{"compound": "orthorhombic CuCdO2", "space_group": "Cmme, No. 67", "method": "r2SCAN+U", "bulk modulus [GPa]": 149}
{"compound": "HfSiO4", "space_group": "I41/amd", "system": "(110) surface", "method": "r²SCAN", "surface energy [J/m2]": 1.51}
{"compound": "CoO", "space_group": "P42/mnm", "method": "r2SCAN+U", "net moment [μB/atom]": 0.00}
{"compound": "triclinic Mo3O5", "space_group": "P-1, No. 2", "method": "r2SCAN+U", "energy of formation [eV/atom]": -1.91}
{"compound": "monoclinic Sr2WO4S", "space_group": "C2/c, No. 15", "method": "r²SCAN", "volume [Å³/atom]": 19.4}
{"compound": "Sc2Au4ZnAl", "space_group": "Pmma", "method": "r²SCAN", "density [g/cm³]": 11.05, "energy above competing phases [meV/atom]": 2, "cohesive energy [eV/atom]": 4.07, "states at Fermi level [per eV per atom]": 0.23}
{"compound": "tetragonal Mn3PtH", "space_group": "P-4m2, No. 115", "method": "r²SCAN", "volume [Å³/atom]": 12.0}
{"compound": "Sr2LaTaO6", "space_group": "Pc", "method": "HSE", "calculated least direct gap [eV]": 5.97, "calculated band gap with spin-orbit coupling [eV]": 5.72}
{"compound": "tetragonal PdAgGa2", "space_group": "P4/nmm, No. 129", "method": "r²SCAN", "calculated band gap [eV]": 0.00}
{"compound": "RbBa2BiTe", "space_group": "Pnma", "method": "r2SCAN+rVV10", "shear modulus [GPa]": 10, "Young's modulus [GPa]": 25}
{"compound": "tetragonal Mn2As", "space_group": "P4/nmm, No. 129", "method": "r²SCAN", "bulk modulus [GPa]": 75}
{"compound": "triclinic TiNb2O4", "space_group": "P-1, No. 2", "method": "r2SCAN+U", "density [g/cm³]": 5.89, "energy above competing phases [meV/atom]": 51, "states at Fermi level [per eV per atom]": 0.12}